{"compound": "Co3 Hf1 In3 Ir3 Lu2", "space_group": "Imm2", "method": "rev-vdW-DF2", "remark": "not the ground state; doubtful: it includes the strain energy of another functional's geometry", "energy of mixing from LuIrCoIn and HfIrCoIn in the F-43m structure [meV/atom]": -9.852}